Pd5Ni (space group P4/mmm) was studied in BEEF-vdW, where its net magnetic moment μ equals 0.42 μ_B/atom.
Substitutional Cd on the Ga site (site 2 of 2) in monoclinic gallium sesquisulfide (space group Cc, No. 9) (sublattice concentration 1/12) was studied in r²SCAN+rVV10, where its ΔE_sub equals 1.48 eV.
Within r2SCAN, a neutral Pt-on-S antisite in La6PtSe3S2 (space group P-1, No. 2) (36-atom simulation cell) is found to have a D(E) averaged from about 0.4 eV below to about 0.4 eV above E_F of 0.636 states/eV per atom.
A neutral O-site vacancy (3-fold site) in ZnBi2MnO6 (space group R3, No. 146) (30-atom simulation cell) was studied in MN12-SX, where its calculated largest eigenvalue gap in the neighborhood of the Fermi level equals 1.029 eV, its calculated gap between the highest occupied and lowest unoccupied levels equals 0.796 eV, its total spin moment per cell equals 9 μ_B and its largest on-site spin moment equals 3.743 μ_B.
Substitutional In on the Cu site in Cu3Sn (space group P63/mmc, No. 194) (sublattice concentration 1/18) was studied in SevenNet-l3i5 (machine-learned potential), where its ΔE_sub equals 0.64 eV.
Within PET-MAD-S 1.6+D3(BJ) (machine-learned potential), a freestanding sheet of HfSn2S3Se3 (space group R3, No. 146) (1-layer slab) is found to have an enthalpy of formation of -0.80 eV/atom.
A neutral Cd-site vacancy (6-fold site) in CdZnSiO4 (space group Cm, No. 8) (28-atom simulation cell) was studied in B3PW91 (remark: doubtful), where its total spin moment per cell equals 2 μ_B.
Mg6SSe5 (space group P31m) was studied in SevenNet-0 (machine-learned potential), where its enthalpy of formation equals -1.28 eV/atom.
A slab model of the (10-10) surface of Y4PdZn2Al (around 7 Å thick, {211} surface in the parent cubic setting, substitutional In on the outermost Al sites) was studied in HSE06, where its vacuum work function equals 3.27 eV.
Lu4C3 (space group I-43d, No. 220) was studied in r2SCAN, where its enthalpy of formation equals -0.56 eV/atom.
V3Rh5 (space group Amm2, No. 38) was studied in PBEsol, where its enthalpy of formation equals -0.38 eV/atom.
Ba3SrLa2O6 (space group C2, No. 5) was studied in r2SCAN, where its D(E) averaged from about 0.4 eV below to about 0.4 eV above E_F equals 0.267 states/eV per atom and its enthalpy of mixing ΔH_mix from the Immm end members Ba2LaO3 and Sr2LaO3 equals 5.718 meV per atom.
Within LDA, SiAsS (space group P-1, No. 2) (remark: doubtful: it includes the strain energy of another functional's geometry) is found to have an enthalpy of formation of -0.32 eV/atom.
A slab model of the (110) surface of InGaAs2 (thickness ~8 Å, P replacing the outermost As atoms) was studied in r2SCAN, where its VBM depth below vacuum equals 5.39 eV.
Within r2SCAN, the (001) facet of BaCuSn2 (space group Cmcm, No. 63) (film 9.2 angstroms in thickness) is found to have a D(E) averaged from about 0.2 eV below to about 0.2 eV above E_F of 0.524 states/eV per atom.
Within PET-OMat-S (machine-learned potential), Ta3Fe3Co5Sn (space group Cm, No. 8) is found to have a volume of 13.1 Å^3/atom.